DFT-HSE06 gives Hf3PtZn2 in P-3m1 an average volume per atom of 18.2 A^3/atom.
DFT-PBEsol predicts that rhombohedral Sb in R-3m has an a-axis lattice constant of 4.319 Å, a cell parameter along the c axis of 11.14 Å, a theoretical density of 6.740 g cm⁻³, a mean NN distance of 2.921 Å and a mean bond length at the Sb site for 6-fold coordination of 3.121 Å. Measurements on it find a = 4.308 Å (grey, rhombohedral) and a density of 6.69 g/cm³ (hexagonal, 293 K).
DFT-PBEsol predicts that HfCoNiSi3 in R3m has a bulk elastic modulus of 170 GPa.
vdW-DF2 predicts that RaSr2Se3 in P-3m1 (+2% (11-20) biaxial strain, out-of-plane dimension fixed) has a calculated bandgap of 2.18 eV.